DFT results

[r2SCAN+SOC] PdAu4In2 (#65): electronic DOS in a window of about ±0.4 eV centered on the Fermi energy = 0.359 states/eV per atom